Computed values

Formula & Space group & Case & Theory & Remark & Result \\
\hline
O$_{2}$* → 2 O* on P-precovered Rh(111) (6.0 P/nm²) & - & slab cell with a surface area of 1.01 nm² & r2SCAN+rVV10//rev-vdW-DF2 & the same calculation in rev-vdW-DF2 missed its lab check on clean surfaces' barriers; no saddle, as the path falls straight to the products; the slab's lower magnetic state isn't used; a reactant or product has no intact minimum & maximum energy along the proposed path relative to the separately adsorbed products 3.93 eV; apparent barrier along the proposed path, referenced to the gas-phase reactant -1.09 eV \\
wurtzite ZnO & P63mc & F on O's site next to interstitial H, net spin 1 μB at charge +1 and 0 μB at charge 0 & HSE06 hybrid DFT & one charge is never the lowest (negative U); the pair isn't bound at some charges; one vibration describes it poorly; from an extrapolated curve; such barriers missed their lab check, and real ones can be far lower & classical hole capture barrier at charge 0 from the configuration coordinate diagram 0.00 eV \\
O vacancy with added H and OH near the interface of SiO2 on Si0.5Ge0.5(001) strained to Si & - & 0.3 Å from interface 1 on the Si$_{0.5}$Ge$_{0.5}$ side & HSE06 hybrid DFT & one site in one model & total spin magnetisation in charge state 0 0.00 μ_B \\
amorphous In-Zn-O with In:Zn = 5:1 & - & O atom (bonded to 3 In; 3.79 Å from the defect) at an O vacancy with one H 3.7 Å away (charge -1; as H on metal; the missing O was bonded to 3 In; the metals nearest to the vacant site are In at 1.9 Å, In at 2.0 Å, In at 2.4 Å, In at 2.7 Å and Zn at 4.0 Å) & r2SCAN meta-GGA & not checked against measurements; a learned potential made the glass; the structure isn't a minimum in HSE06; it may ionize in a larger cell; metals trap two of the electrons, and in HSE06 such forms are almost never as stable as charge +1; without the cell's charged background, about 0.2 eV higher per unit of positive charge; with the core hole its sign may differ & initial-state contribution to the O 1s binding energy shift from the average over O atoms in the defect-free film -0.56 eV; O 1s binding energy shift in the initial-state approximation, relative to the same atom without the defect -0.19 eV \\
C & Fd-3m & O on C's site next to S on C's site, charge +1, spin 1/2, about Cs symmetry, nucleus: C with 3 C at 1.48 to 1.50 Å, with the most spin & r2SCAN on HSE06 geometries & - & net spin within the atom's Voronoi cell 0.660 electrons \\
aqueous cleavage of the Si-P bond of Si(OH)3-PH2 (a cluster model of phosphorus-doped silicon) by F⁻ & - & associative pathway, 3 additional explicit waters, etchant concentration 1 mol/L & ωB97M-V/C-PCM//B3LYP-D4 & this method missed its lab check; the change with temperature is unreliable & common logarithm of the transition-state theory (TST) rate per bond per second in 1 molar etchant at 80 °C 6.0 \\
dissociation of Ru(C$_{6}$H$_{6}$)(chd)* into Ru(cyclo[CCHCHCHCHCH])(chd)* and H* on Ru(0001) predosed with 7.5 CO per nm² & - & 1.59 nm² cell, chd: 1,3-cyclohexadiene & harmonic transition-state theory on r2SCAN+rVV10//rev-vdW-DF2 & the same calculation in rev-vdW-DF2 missed its lab check on clean surfaces' barriers; any barrier to entering the layer is left out & log₁₀ of the reaction probability per gas-surface collision at 300 °C, without blocking by the layer 0.0 \\
gaseous SbCl2(OSiMe3)⁻ & - & doublet, anion of: dichloro(trimethylsiloxo)antimony & ωB97X-D3(BJ) & - & zero-point energy E$_{ZP}$ 3.190 eV \\
non-crystalline In–Ga–Zn oxide with [In]:[Ga]:[Zn] = 4:1:1 & - & In atom (bonded to 6 O; 2.67 Å from the defect) at two interstitial H from a split H2 (charge 0; as one H on metal and a hydroxyl; the metals nearest to either H are In at 1.8 Å, In at 2.6 Å, In at 2.6 Å, In at 2.6 Å and In at 2.7 Å) & LAK on r2SCAN geometries & such values missed their lab check, which had only other elements; a learned potential made the glass & ¹¹⁵In quadrupolar coupling constant C_Q -163 MHz \\
reaction cyclo[CCCCHCHCH]* → CCHCHCHCC* on Si/Ti-terminated C54-TiSi2(131) (axes a < b < c) & - & - & rev-vdW-DF2 & this method missed its lab check & activation energy (E$_{a}$) relative to the adsorbed reactant state 1.16 eV \\
silicon (Si) & - & substitutional Ga dopant neighboring a substitutional Se dopant, total spin moment of 0 μB in the +1 charge state and 1 μB in the 0 charge state & DD-r2SCAN & - & generalised configuration coordinate offset ΔQ between the +1 and 0 charge states 0.91 amu^½ Å; largest single-atom relaxation between charge states +1 and 0 0.07 angstrom \\
Ru$_{36}$Mo$_{54}$N$_{10}$ with an amorphous structure & - & from a melt-quench simulation & r2SCAN on PBEsol geometries & a learned potential made the glass & rough fraction of the site-projected N(E$_{F}$) on Ru sites 43 %; rough fraction of the site-projected N(E$_{F}$) on Mo sites 56 %; rough fraction of the site-projected N(E$_{F}$) on N sites 1 % \\
Ag in the core of the Σ13 (431)[$\bar{1}$11] STGB in FCC Cu & - & substitutional at Cu site, 3.07 solute atoms/nm² & r2SCAN meta-GGA & - & d$_{min}$(Ag-Cu) 2.60 angstrom; Bader charge of the Ag solute -0.06 e; grain boundary expansion relative to the clean boundary, measured along the boundary normal 0.12 angstrom \\
zirconium carbide (ZrC) & Fm$\bar{3}$m, No. 225 & Li dopant on a Zr site, rich limits from the elemental reference phases or the onset of spontaneous vacancy formation, neglecting secondary compound phases & optB86b-vdW on r2SCAN geometries & not checked against measurements & solution energy of Li under Zr-rich conditions, relative to bulk Li 5.34 eV; solution energy of Li under C-rich conditions, relative to bulk Li 4.15 eV \\
ordered Hf$_{0.5}$Zr$_{0.5}$O$_{2}$ & Pc, No. 7 & W dopant on a Hf site neighboring an Y dopant on a Hf site, chemically ordered alloy, most stable configuration at every charge state & HSE06 hybrid DFT & not checked against measurements & ΔE$_{form}$ at ε$_{vol}$ = -1.5% (hydrostatic), q = +1, E$_{F}$ at VBM 41 meV; ΔE$_{form}$ at ε$_{vol}$ = +1.5% (hydrostatic), q = +1, E$_{F}$ at VBM -64 meV; formation energy at -2% (001) biaxial strain relative to the unstrained crystal, charge state +1, Fermi level at the valence band maximum 74 meV; ΔE$_{f}$ (q = +1, E$_{F}$ = E$_{VBM}$) at -1% strain under uniaxial stress along [100] 43 meV; ΔE$_{f}$ (q = +1, E$_{F}$ = E$_{VBM}$) at +1% strain under uniaxial stress along [100] -55 meV \\
WOCl$_{4}$(a) → WCl$_{4}$(a) + O(a) on Si-terminated t-WSi$_{2}$(112) predosed to a coverage of 6.4 Cl atoms/nm² & - & slab cell with a surface area of 1.24 nm² & RPBE//rev-vdW-DF2 & the layer has a lower arrangement that the search missed; the saddle has no imaginary mode on a rigid slab; the surface itself rearranges; the layer rearranges into a higher form than its reference, and a lower one may exist; may include a further rebuilding of the surface; the clean surface was searched harder than the layer; DFT didn't follow the whole path; the saddle is mainly another motion than the bond's breaking; it binds differently on the clean surface & change in transition-state energy from the clean surface, with both energies relative to the gas 3.03 eV \\